When P incorporated on the N sublattice (next to 2 Nb and 4 Ti) in Ti3Nb2C2N3 (No. 139) (site fraction 1/15) is calculated with r²SCAN, the substitutional energy is 2.99 eV.

We ran r²SCAN on Sn substituting for Ga in ScRu2Ga2 (P4/mbm) (1 in 12) and found that its substitutional energy is 1.00 eV.

We ran HSE06 on Ca substituting for La in La2Rh3AuSb4 (C222) (1 in 6) and found that its substitutional energy is 1.41 eV.

We ran GGA-PBEsol on Se incorporated on the S sublattice (next to 1 Cd and 3 Hg) in MgCdHg3S5 (No. 160) (site fraction 1/20) and found that its substitutional energy is 0.09 eV.

We ran r2SCAN+SOC on Se substituting for S (4-fold site) in TiVS3 (P21/m) (1 in 18) (remark: doubtful: it includes the strain energy of another functional's geometry) and found that its substitutional energy is 0.59 eV.

When Ir incorporated on the Sn sublattice in orthorhombic SnS (No. 62) (site fraction 1/16) is calculated with r2SCAN+rVV10, the substitutional energy is 2.52 eV.

When W substituting for Ta in Ta2CSb2 (R-3m) (1 in 14) is calculated with HSE06+D3(BJ), the substitutional energy is 1.37 eV.

When H incorporated on the O sublattice (site 3 of 4) in mullite-type Bi2Al4O9 (site fraction 1/18) is calculated with MS0 (remark: doubtful: it includes the strain energy of another functional's geometry), the substitutional energy is 5.84 eV.

We ran r²SCAN on Al incorporated on the Ge sublattice in Pt2Ge (No. 139) (site fraction 1/8) and found that its substitutional energy is -1.38 eV.

We ran r2SCAN+D3(BJ) on Ru incorporated on the Ge sublattice in rutile GeO2 (No. 136) (site fraction 1/8) and found that its substitutional energy is 2.31 eV.

We ran r2SCAN+rVV10 on Sc incorporated on the Mo sublattice in TiMoS2Te2 (No. 187) (site fraction 1/4) and found that its substitutional energy is -1.66 eV.

We ran rVV10 on Cl incorporated on the Se sublattice (site 1 of 3) in alpha-As2Se3 (site fraction 1/24) and found that its substitutional energy is -0.02 eV.

We ran r²SCAN on Sn substituting for Al in Fe4AlSi3 (P4/mmm) (1 in 4) and found that its substitutional energy is 3.01 eV.

We ran rev-vdW-DF2 on Cd incorporated on the Nb sublattice in alpha-NbPd3 (site fraction 1/9) (remark: doubtful: it includes the strain energy of another functional's geometry) and found that its substitutional energy is 0.66 eV.

When Ti substituting for Ta (site 1 of 2) in 6R-TaSe2 (R3m) (1 in 8) is calculated with MACE-MPA-0 (machine-learned potential) (remark: doubtful: it includes the strain energy of another functional's geometry), the substitutional energy is -1.05 eV.

When Nb substituting for Ti in Ti2IrRhCo2Al2 (P-4m2) (1 in 8) is calculated with GGA-PBEsol, the substitutional energy is 1.22 eV.